With HISS, we obtain for Ag_Ga in 3C-GaP (net spin 2 μB at charge 0 and 1 μB at charge -1) (remark: the spin is unsure) a ΔQ (0/-1) of 1.92 amu^½ Å and a maximum ionic displacement between the 0 and -1 charge states of 0.07 Å. Calculations on Be_Al in alpha-Al2O3 (net spin 3 μB at charge +2 and 2 μB at charge +1) with HSE06 hybrid DFT (remark: the spin is unsure) yield a ΔQ (+2/+1) of 1.53 amu^½ Å and a maximum ionic displacement between the +2 and +1 charge states of 0.15 Å. With DD-r2SCAN, we obtain for Zn_Si–Sn_Si in diamond cubic Si in No. 227 (net spin 1 μB at charge -1 and 0 μB at charge -2) a ΔQ (-1/-2) of 1.43 amu^½ Å and a maximum ionic displacement between the -1 and -2 charge states of 0.07 Å. With HSE06 hybrid DFT, we obtain for interstitial H near the interface of Al2SiO5 on GaN(0001) (2.8 Å into the amorphous Al2SiO5 from interface 2, the N face, (000-1), of GaN against Al2SiO5, bonded to 1 O at charge +1, bonded to 1 Al at charge -1) (remark: one site in one model; a metastable level; its depth differs with its charge; this method missed its lab check; includes rebonding) a ΔQ (0/-1) of 7.3 amu^½ Å. Calculations on Zn on Hf's site near the interface of amorphous HfO2 on amorphous InGaZn4O7 (1.1 Å into the amorphous HfO2 from interface 2, at a site bonded to 6 O) with HSE06 hybrid DFT (remark: one site in one model; involves a charge at which the stack's own anions bond to each other; not converged with the cell's size; this method missed its lab check; includes rebonding) yield a ΔQ (0/-2) of 18.5 amu^½ Å. Calculations on W_Hf in ferroelectric orthorhombic HfO2 (net spin 1 μB at charge -5 and 0 μB at charge -6) with DD-r2SCAN (remark: one charge is never the lowest (negative U); the same atoms are lower as another defect; an unsure charge correction) yield a ΔQ (-5/-6) of 7.28 amu^½ Å and a maximum ionic displacement between the -5 and -6 charge states of 0.45 Å. With HSE06 hybrid DFT, we obtain for an As vacancy near the interface of Al2O3 on cation-terminated In0.5Ga0.5As(001) (4.9 Å into the In0.5Ga0.5As from interface 1, the upper cation-terminated (001) face of In0.5Ga0.5As against Al2O3, at a site bonded to 2 Ga + 2 In) (remark: one site in one model; one charge is only metastable; includes a wider rearrangement of the stack; this method missed its lab check; includes rebonding) a ΔQ (+1/-1) of 19.9 amu^½ Å. With DD-r2SCAN, we obtain for v_Al in B3 AlAs (net spin 3 μB at charge 0 and 2 μB at charge -1) (remark: the spin is unsure) a ΔQ (0/-1) of 3.69 amu^½ Å and a maximum ionic displacement between the 0 and -1 charge states of 0.21 Å. Calculations on H_i close to the Si(111)–SiO2 boundary (9.0 Å into the Si from interface 2, bonded to 2 Si at charge +1, bonded to 1 Si at charge -1) with HSE06 hybrid DFT (remark: one site in one model; this method missed its lab check; includes rebonding) yield a ΔQ (+1/-1) of 5.1 amu^½ Å. With HSE06 hybrid DFT, we obtain for Sn_La in A-La2O3 (net spin 1 μB at charge 0 and 0 μB at charge -1) (remark: one charge is never the lowest (negative U)) a ΔQ (0/-1) of 2.92 amu^½ Å and a maximum ionic displacement between the 0 and -1 charge states of 0.19 Å. Calculations on near-interface Nb_Hf in an a-HfO2/a-SiO2 stack (0.2 Å into the amorphous HfO2 from interface 2, at a site bonded to 7 O) with HSE06 hybrid DFT (remark: one site in one model; includes a wider rearrangement of the stack; not converged with the cell's size; this method missed its lab check; includes rebonding) yield a ΔQ (-1/-3) of 24.6 amu^½ Å. Calculations on an O vacancy near the interface of HfO2/SiO2 on Si(001) (model 2) (1.6 Å into the amorphous SiO2 from interface 3, the second interface of SiO2 with HfO2, at a site bonded to 1 Hf + 2 Si) with HSE06 hybrid DFT (remark: one site in one model; one charge is only metastable; the defect moves or rebonds away from this site; not converged with the cell's size; this method missed its lab check; includes rebonding) yield a ΔQ (+2/+1) of 22.2 amu^½ Å. With r2SCAN meta-GGA, we obtain for Cr_Ge in rutile GeO2 (net spin 2 μB at charge 0 and 3 μB at charge -1) a ΔQ (0/-1) of 0.82 amu^½ Å and a maximum ionic displacement between the 0 and -1 charge states of 0.06 Å. With HISS, we obtain for O_i–Hf_Si in beta-Si3N4 (net spin 1 μB at charge -1 and 0 μB at charge -2, in a metastable form at charge -2) (remark: one charge is never the lowest (negative U)) a ΔQ (-1/-2) of 2.93 amu^½ Å and a maximum ionic displacement between the -1 and -2 charge states of 0.28 Å. With r2SCAN meta-GGA, we obtain for Pt_Ti in rutile TiO2 (net spin 1 μB at charge +1 and 0 μB at charge 0) (remark: depends on the cell's size) a ΔQ (+1/0) of 1.75 amu^½ Å and a maximum ionic displacement between the +1 and 0 charge states of 0.09 Å. Calculations on Fe_Hf in ordered Hf0.5Zr0.5O2 in No. 7 (net spin 5 μB at charge +1 and 6 μB at charge 0) with HISS (remark: the same atoms are lower as another defect; the spin is unsure) yield a ΔQ (+1/0) of 2.82 amu^½ Å and a maximum ionic displacement between the +1 and 0 charge states of 0.24 Å. With HISS, we obtain for v_In–Mg_Zn in monoclinic Ga1 In1 O4 Zn1 in No. 10 (with its cations ordered, on the In site with 6 O neighbours at a mean 2.19 Å, net spin 1 μB at charge 0 and 2 μB at charge -1, in a metastable form at charge 0) (remark: the same atoms are lower as another defect; may be a broken-symmetry spin state; the pair isn't bound at some charges) a ΔQ (0/-1) of 3.72 amu^½ Å and a maximum ionic displacement between the 0 and -1 charge states of 0.24 Å. With HSE06 hybrid DFT, we obtain for interstitial O near the interface of Al2O3 on GaN(0001) (3.8 Å into the amorphous Al2O3 from interface 1, the Ga face, (0001), of GaN against Al2O3, bonded to 2 Al + 1 O at charge 0, bonded to 3 Al at charge -2) (remark: one site in one model; this method missed its lab check; includes rebonding) a ΔQ (0/-2) of 9.8 amu^½ Å. With HSE06 hybrid DFT, we obtain for Rh on Sn's site in rutile SnO2 in P42/mnm (net spin 1 μB at charge 0 and 0 μB at charge -1) a ΔQ (0/-1) of 0.99 amu^½ Å and a maximum ionic displacement between the 0 and -1 charge states of 0.07 Å. Calculations on Sb on Si's site next to a vacancy of Si in zinc-blende SiGe in F-43m (an ordered alloy, net spin 0 μB at charge +1 and 1 μB at charge 0) with HISS (remark: the same atoms are lower as another defect; the spin is unsure) yield a ΔQ (+1/0) of 2.61 amu^½ Å and a maximum ionic displacement between the +1 and 0 charge states of 0.13 Å. Calculations on N_i in 3C-SiC (net spin 1 μB at charge +2 and 0 μB at charge +1) with HISS (remark: the spin is unsure) yield a ΔQ (+2/+1) of 0.93 amu^½ Å and a maximum ionic displacement between the +2 and +1 charge states of 0.10 Å. With HSE06 hybrid DFT, we obtain for near-interface N_O in an a-Al2O3/a-InGaZnO4 stack (0.6 Å into the amorphous InGaZnO4 from interface 2, at a site bonded to 1 Al + 1 Ga + 1 In) (remark: one site in one model; a metastable level; the glass itself may hold the carrier; includes a wider rearrangement of the stack; not converged with the cell's size; an unsure charge correction; this method missed its lab check; includes rebonding) a ΔQ (+2/+1) of 16.8 amu^½ Å. Calculations on an O vacancy near the interface of nitrided SiO2 on 4H-SiC(11-20) (3.4 Å into the amorphous SiO2 from interface 1, at a site bonded to 2 Si) with HSE06 hybrid DFT (remark: one site in one model; one charge is only metastable; this method missed its lab check; includes rebonding) yield a ΔQ (+2/0) of 16.3 amu^½ Å. With HSE06 hybrid DFT, we obtain for interstitial O near the interface of amorphous HfO2 on amorphous In2O3 (2.5 Å into the amorphous HfO2 from interface 1, bonded to 2 Hf + 1 O at charge +2, bonded to 3 Hf at charge -2) (remark: one site in one model; a metastable level; the defect moves or rebonds away from this site; this method missed its lab check; includes rebonding) a ΔQ (0/-1) of 17.4 amu^½ Å. Calculations on F_i–v_Ga in wurtzite GaN (net spin 2 μB at charge 0 and 1 μB at charge -1) with HISS (remark: the same atoms are lower as another defect; the spin is unsure) yield a ΔQ (0/-1) of 1.96 amu^½ Å and a maximum ionic displacement between the 0 and -1 charge states of 0.20 Å. Calculations on Mo_Zn in wurtzite ZnO in No. 186 (net spin 1 μB at charge +3 and 2 μB at charge +2) with HISS yield a ΔQ (+3/+2) of 2.64 amu^½ Å and a maximum ionic displacement between the +3 and +2 charge states of 0.20 Å. Calculations on an extra hydrogen atom in an interstitial position near the boundary between HfO2 (amorphous) and WS2 (monolayer) (0.4 Å into the monolayer WS2 from interface 2, bonded to 1 O at charge +1, bonded to 1 Hf at charge -1) with HSE06+D3(BJ) (remark: one site in one model; a metastable level; this method missed its lab check; includes rebonding) yield a ΔQ (0/-1) of 5.4 amu^½ Å. With r2SCAN meta-GGA, we obtain for B_Be in wurtzite BeO in No. 186 (net spin 0 μB at charge +1 and 1 μB at charge 0) (remark: one charge is never the lowest (negative U)) a ΔQ (+1/0) of 2.75 amu^½ Å and a maximum ionic displacement between the +1 and 0 charge states of 0.67 Å. Calculations on vanadium (V, which isn't a vacancy) on Si's site in Si2N2O in Cmc21 (net spin 0 μB at charge +1 and 1 μB at charge 0) with r2SCAN meta-GGA yield a ΔQ (+1/0) of 1.36 amu^½ Å and a maximum ionic displacement between the +1 and 0 charge states of 0.17 Å. Calculations on a Ga vacancy near the interface of pseudomorphic In0.5Ga0.5As on InP(001) (8.1 Å into the In0.5Ga0.5As from interface 1, at a site bonded to 4 As) with HSE06 hybrid DFT (remark: one site in one model; one charge is only metastable; the defect moves or rebonds away from this site; not converged with the cell's size; this method missed its lab check; includes rebonding) yield a ΔQ (+3/+1) of 34.0 amu^½ Å. Calculations on Zn_Y in cubic Y2O3 in No. 206 (on the Y site with 6 O neighbours at a mean 2.28 Å, net spin 1 μB at charge 0 and 0 μB at charge -1) with DD-r2SCAN (remark: the same atoms are lower as another defect) yield a ΔQ (0/-1) of 2.83 amu^½ Å and a maximum ionic displacement between the 0 and -1 charge states of 0.16 Å. Calculations on N_i in w-AlN (net spin 1 μB at charge -2 and 0 μB at charge -3) with DD-r2SCAN (remark: one charge is never the lowest (negative U)) yield a ΔQ (-2/-3) of 2.07 amu^½ Å and a maximum ionic displacement between the -2 and -3 charge states of 0.34 Å.